Calculated properties

YGaO3 (R-3c) by PW91 → volume 11.4 Å³ per atom